[PBEsol] HfO2 (space group Pca21), S migration by the vacancy mechanism, path: the lowest for long-range travel along one line, on O's site, paired with a vacancy of O, charge +2 (remark: a rival form or path lies close; not checked against measurements): migration volume (positive if pressure raises the barrier) = 4.6 Å3, slope of migration energy vs. tensile biaxial strain in the (001) plane = -179 meV/%, slope of the hopping barrier versus tensile strain for uniaxial loading along [100] = -80 meV/%
[PBEsol] monoclinic zirconium dioxide, migration of the zinc interstitial, path: the lowest for long-range travel within one plane, charge +2 (remark: a rival form or path lies close; not checked against measurements): migration volume (positive if pressure raises the barrier) = 5.8 Å3, slope of migration energy vs. tensile biaxial strain in the (001) plane = -123 meV/%, slope of the hopping barrier versus tensile strain for uniaxial loading along [100] = 14 meV/%
[PBEsol] alpha-titanium (space group P6_3/mmc, hexagonal), V_Ti-mediated In_Ti diffusion, path: the lowest for long-range travel within one plane (remark: a rival form or path lies close; this method missed its lab check): migration volume (positive if pressure raises the barrier) = -2.0 Å3, slope of migration energy vs. tensile biaxial strain in the (001) plane = 20 meV/%, (∂Em/∂ε)_min over orientations, uniaxial stress along [100], tension positive = -38 meV/%, maximum strain derivative of the migration barrier over orientations, uniaxial stress along [100] (tensile strain positive) = 68 meV/%
[HSE06] HfZrO4 (space group Pc), F migration by the interstitial mechanism, an ordered alloy, path: the lowest for long-range travel along one line, charge -1 (remark: a rival form or path lies close; not checked against measurements): migration volume (positive if pressure raises the barrier) = 0.1 Å3, slope of migration energy vs. tensile biaxial strain in the (001) plane = 76 meV/%, slope of the hopping barrier versus tensile strain for uniaxial loading along [100] = 14 meV/%